DFT (r2SCAN) run on ordered MoTe0.25S0.75Se, atomically thin sheet finished: energy of mixing from MoSSe and MoTeSe as such sheets = 5.684 meV/atom